Computed values

r2SCAN meta-GGA run on CaC2-type lanthanum dicarbide finished: (ρλ)_max (worst transport axis) = 14.7 ×10⁻¹⁶ Ω m²
r2SCAN meta-GGA run on Rh3Y5 [P-1, #2] finished: (ρλ)_max (worst transport axis) = 35.6 ×10⁻¹⁶ Ω m²
r2SCAN meta-GGA run on Ba2Rh2In [Immm] finished: (ρλ)_max (worst transport axis) = 40.6 ×10⁻¹⁶ Ω m²
r2SCAN meta-GGA run on SnPt6Sc5 [Immm, #71] finished: (ρλ)_max (worst transport axis) = 18.7 ×10⁻¹⁶ Ω m²
r2SCAN+rVV10 run on AlMnSr2Te5 [Cmc21, #36] finished: (ρλ)_max (worst transport axis) = 295 ×10⁻¹⁶ Ω m², charge-current spin polarization P_j = 96 %
r2SCAN meta-GGA run on Ga2Pt3NiY2 [P3m1, #156] finished: (ρλ)_max (worst transport axis) = 21.6 ×10⁻¹⁶ Ω m²
r2SCAN meta-GGA run on Pd2ThEu [P21/m, #11] finished: (ρλ)_max (worst transport axis) = 28.6 ×10⁻¹⁶ Ω m²
r2SCAN meta-GGA run on CuPd5Mg6 [Immm, #71] finished: (ρλ)_max (worst transport axis) = 10.9 ×10⁻¹⁶ Ω m²
r2SCAN meta-GGA run on Sn4CuPdBa2 [Amm2, #38] finished: (ρλ)_max (worst transport axis) = 39.3 ×10⁻¹⁶ Ω m²
r2SCAN meta-GGA run on Pd2Mg2Sr [I4/mmm, #139] finished: (ρλ)_max (worst transport axis) = 17.5 ×10⁻¹⁶ Ω m²
r2SCAN meta-GGA run on Ti6CTe [R-3m, #166] finished: (ρλ)_max (worst transport axis) = 24.0 ×10⁻¹⁶ Ω m²
r2SCAN meta-GGA run on CuYSi3 [P2/m, #10] finished: (ρλ)_max (worst transport axis) = 68.9 ×10⁻¹⁶ Ω m²